First-principles data

## gas-phase reaction Hf(MeCp)2(CH3)2 + cyclo[CH2SiH2CH2SiH2] → Hf(CH2SiH2CH2SiH2(cyclo[CHCHCHCHC(CH3)]))(MeCp)(CH3)2, second reactant: a molecular model of a carbosilane ring of two Si; surface modeled: a low-k organosilicate
ωB97M-V//ωB97X-D3(BJ) results
remark: not checked against measurements
reaction enthalpy at 298 K: 62.7 kJ/mol
Gibbs energy of reaction at 100 °C and 1 bar: 115.8 kJ/mol
Gibbs energy of reaction at 200 °C and 1 bar: 131.8 kJ/mol
Gibbs energy of reaction at 300 °C and 1 bar: 147.9 kJ/mol
Gibbs energy of reaction at 400 °C and 1 bar: 164.1 kJ/mol

## RuH(O)F₃ + BH₃ → RuH₂(O)F₂ + BH₂F (gas-phase ligand exchange)
PBE0-D3(BJ)//ωB97X-D3(BJ) results
remark: not checked against measurements; a species has a lower, rearranged form
reaction enthalpy at 298 K: -187.2 kJ/mol

## gas-phase reaction Mo(N(CH3)2)4 + Si(NH2)4 → Mo(N(CH3)2)3(NH2) + Si(NH2)3(N(CH3)2), second reactant: a molecular model of an amino group; surface modeled: silicon nitride
PW6B95-D3(BJ)//ωB97X-D3(BJ) results
remark: not checked against measurements
reaction enthalpy at 298 K: 22.7 kJ/mol

## gas-phase oxidative addition Ir(EtCp) + Cl2 → Ir(EtCp)Cl2
ωB97M-V//ωB97X-D3(BJ) results
remark: this method missed its lab check on transition metals' reaction enthalpies; strong spin-orbit coupling is left out
reaction enthalpy at 298 K: -584.9 kJ/mol
Gibbs energy of reaction at 100 °C and 1 bar: -519.7 kJ/mol
Gibbs energy of reaction at 200 °C and 1 bar: -501.7 kJ/mol
Gibbs energy of reaction at 300 °C and 1 bar: -483.7 kJ/mol
Gibbs energy of reaction at 400 °C and 1 bar: -465.7 kJ/mol

## gas-phase reaction Ti(NH₂)₃Br + NH₃ → Ti(NH₂)₄ + HBr
PBE0-D3(BJ)//ωB97X-D3(BJ) results
remark: the same calculation in ωB97M-V missed its lab check on transition metals' reaction enthalpies
reaction enthalpy at 298 K: 106.9 kJ/mol

## gas-phase abstraction Rh(MeCp)(chd) + Br → Rh(cyclo[C(CH2)CHCHCHCH])(chd) + HBr, chd: 1,3-cyclohexadiene
ωB97M-V//ωB97X-D3(BJ) results
remark: this method missed its lab check on transition metals' reaction enthalpies
reaction enthalpy at 298 K: 25.8 kJ/mol
Gibbs energy of reaction at 100 °C and 1 bar: 16.2 kJ/mol
Gibbs energy of reaction at 200 °C and 1 bar: 13.4 kJ/mol
Gibbs energy of reaction at 300 °C and 1 bar: 10.4 kJ/mol
Gibbs energy of reaction at 400 °C and 1 bar: 7.4 kJ/mol

## gas-phase reaction Ru(C2H5)Cp(CO)2 + SiH(OSiH3)3 → RuH(C2H5)(CO)2 + Si(OSiH3)3(cyclo[CHCHCHCHCH]), second reactant: a molecular model of a hydride; surface modeled: silica
r2SCAN-D4//ωB97X-D3(BJ) (ωB97X-V for some structures) results
remark: not checked against measurements
reaction enthalpy at 298 K: 145.5 kJ/mol

## PtCl₂(CO)₂ + PH₃ → PtH(PH₂)Cl₂(CO)₂ (gas phase, oxidative addition)
ωB97M-V//ωB97X-D3(BJ) results
remark: this method missed its lab check on transition metals' reaction enthalpies
reaction enthalpy at 298 K: 66.7 kJ/mol
Gibbs energy of reaction at 100 °C and 1 bar: 118.0 kJ/mol
Gibbs energy of reaction at 200 °C and 1 bar: 132.2 kJ/mol
Gibbs energy of reaction at 300 °C and 1 bar: 146.3 kJ/mol
Gibbs energy of reaction at 400 °C and 1 bar: 160.3 kJ/mol

## the gas-phase ligand exchange HfH2(CH3O)2 + SiH4 → HfH3(CH3O) + SiH3OCH3
ωB97M-V//ωB97X-D3(BJ) results
remark: not checked against measurements
reaction enthalpy at 298 K: 118.9 kJ/mol
Gibbs energy of reaction at 100 °C and 1 bar: 116.7 kJ/mol
Gibbs energy of reaction at 200 °C and 1 bar: 115.5 kJ/mol
Gibbs energy of reaction at 300 °C and 1 bar: 114.1 kJ/mol
Gibbs energy of reaction at 400 °C and 1 bar: 112.6 kJ/mol

## the gas-phase abstraction Ga(C2H5)3 + Cl → Ga(C2H4)(C2H5)2 + HCl
r2SCAN-D4//ωB97X-D3(BJ) results
reaction enthalpy at 298 K: -74.1 kJ/mol

## the gas-phase oxidative addition Mo(EtCp)2 + CH3CH2I → Mo(C2H5)(EtCp)2I
r2SCAN-D4//ωB97X-D3(BJ) results
remark: the same calculation in ωB97M-V missed its lab check on transition metals' reaction enthalpies
reaction enthalpy at 298 K: -159.5 kJ/mol

## gas-phase abstraction Rh(C2H4)2(acac) + Cl → Rh(CH3C(O)CHC(CH2)O)(C2H4)2 + HCl, acac: acetylacetonate
PW6B95-D3(BJ)//ωB97X-D3(BJ) results
remark: the same calculation in ωB97M-V missed its lab check on transition metals' reaction enthalpies
reaction enthalpy at 298 K: -41.2 kJ/mol

## gas-phase protolysis MnCp2 + PH3 → Mn(PH2)Cp + CpH
r2SCAN-D4//ωB97X-D3(BJ) results
remark: the same calculation in ωB97M-V missed its lab check on transition metals' reaction enthalpies; a ground state's spin is unsure
reaction enthalpy at 298 K: 60.3 kJ/mol

## the gas-phase ligand exchange CoCl2 + SiH(CH3)3 → CoHCl + SiCl(CH3)3
PBE0-D3(BJ)//ωB97X-D3(BJ) results
remark: not checked against measurements
reaction enthalpy at 298 K: 38.7 kJ/mol

## abstraction reaction IrH(PF₃)₄ + Cl → Ir(PF₃)₄ + HCl in the gas phase
PBE0-D3(BJ)//ωB97X-D3(BJ) results
remark: the same calculation in ωB97M-V missed its lab check on transition metals' reaction enthalpies; strong spin-orbit coupling is left out
reaction enthalpy at 298 K: -87.9 kJ/mol

## gas-phase reaction WO(OH)₃Cl + H₂O → WO(OH)₄ + HCl
CCSD(T)//ωB97X-D3(BJ) results
remark: the same calculation in ωB97M-V missed its lab check on transition metals' reaction enthalpies
reaction enthalpy at 298 K: 24.3 kJ/mol